Crystal & Symmetry & Theory & Remark & Relative energy vs. the R$\bar{3}$m polymorph [meV per atom] \\
\hline
ordered Mg$_{0.5}$Cd$_{0.5}$O & R3m, rhombohedral & DFT (LDA) & doubtful: it includes the strain energy of another functional's geometry & 99.34 \\